Task: estimate the ωB97X-D3(BJ) result for gaseous Mo(CO)4(OH2)⁺ (doublet, cation of: aquatetracarbonylmolybdenum).
Answer: widest C–Mo–O angle 161 °